First-principles data

Q: What does HSE give for Bi-site O in free-standing BiOCl single layer (remark: not checked against measurements)?
A: The neutral defect formation energy referenced to O2 gas and solid Bi is 6.36 eV.